| Crystal | Symmetry | Case | Functional | Atomic volume [Å3/atom] |
|---|---|---|---|---|
| Li2MgZnH6 | R3 | at 3 GPa | PBEsol+D3 | 8 |